transition-state theory on r2SCAN+rVV10 (no better than guessing on published processes) run on bare Ru(0001) versus AlN(0001), with NH2 on three in four of the top Al atoms and NH3 on the rest, initial uptake of (ethylcyclopentadienyl)(pyrrolyl)ruthenium with no inhibitor, precursor at 10 Pa (remark: this method missed its lab check on sticking probabilities; first steps on ideal surfaces, not a film's selectivity; this approach missed its lab check on selectivity; uptake on AlN may be too high; uptake on Ru(0001) may be too high) finished: log10 of the uptake rate ratio of Ru(0001) to AlN at 150 °C = 21.9, log10 of the uptake rate ratio of Ru(0001) to AlN at 250 °C = 18.6, log10 of the uptake rate ratio of Ru(0001) to AlN at 350 °C = 16.2